With r²SCAN+U, we obtain for SnMn2O6 (space group P-31m) a cell volume per atom of 10.1 Å3/atom.
Calculations on PtZnAg2O4 (space group P-31m) with HSE yield a cell volume per atom of 13.0 Å3/atom.
With r²SCAN, we obtain for NiNdSb2 (space group P4/nmm) a cell volume per atom of 23.6 Å3/atom.
With r²SCAN, we obtain for PbScLi (space group F-43m) a cell volume per atom of 25.6 Å3/atom.
Calculations on CuFe5V3Ge (space group R3m) with r²SCAN yield a cell volume per atom of 12.3 Å3/atom.
With r²SCAN+rVV10, we obtain for AlMg2AsN4 (space group I-4) a cell volume per atom of 11.5 Å3/atom.
With r²SCAN, we obtain for TlCuZrSe3 (space group Cmcm) a cell volume per atom of 24.1 Å3/atom.
With r²SCAN, we obtain for Rh2Te (space group Fm-3m) a cell volume per atom of 18.1 Å3/atom.
Calculations on ThAlGa3BaN6 (space group P1) with r²SCAN yield a cell volume per atom of 14.0 Å3/atom.
With r²SCAN, we obtain for RhNi6LiH10 (space group Cmmm) a cell volume per atom of 6.8 Å3/atom.
With r²SCAN, we obtain for ZrMoC2 (space group R-3m) a cell volume per atom of 11.5 Å3/atom.
With r²SCAN+rVV10, we obtain for Au2SbAsTe2 (space group Cc) a cell volume per atom of 26.0 Å3/atom.